| compound | symmetry | case | method | remark | result |
|---|---|---|---|---|---|
| Ac4Cu2Ag2O4SeS3 | Fmm2 | - | TASK | - | calculated band gap 2.24 eV |
| RuPtNi2Al2 | - | film with its surfaces parallel to the (110) planes, approx. thickness 8 Å, Ag instead of the outermost Al | DFT (PBEsol) | - | electron work function 5.03 eV |
| NiAg2Al4 | I4mm | neutral antisite nickel on the silver sublattice (site 2 of 2), 35-atom host supercell, chemical potentials taken from the elemental phases | MACE-MPA-0 (machine-learned potential) | - | defect formation enthalpy ΔHf -0.61 eV |
| ilmenite-type CaSnO3(11-20) slab | - | 8.3 Å thick layer | hybrid DFT (HSE06) | - | avg. NN distance rNN 2.067 Å; slab thickness between the outermost nuclei 7.344 Å; shortest nearest-neighbor distance 1.952 Å |
| stannite Cu2ZnSnS4 | - | phosphorus substituting for tin, site fraction 1/4 | DFT (PBEsol) | - | energy of substitution 1.58 eV |
| Mg3N2(10-10) slab | P63/mmc | 9.0 Å thick layer | hybrid DFT (HSE06) | - | E_vac − E_CBM 2.65 eV |
| Nb9Te4Se2 | C2/m | - | PET-MAD-S 1.6 (machine-learned potential) | doubtful: it includes the strain energy of another functional's geometry | ΔE_mix vs. I4/mmm Nb3Te2 and I4/mmm Nb3Se2 -1.317 meV atom⁻¹ |
| CaNiGa2(0 0 1) slab | Cmcm | 10.3 Å thick layer | r2SCAN+rVV10 | - | calculated band gap 0.00 eV |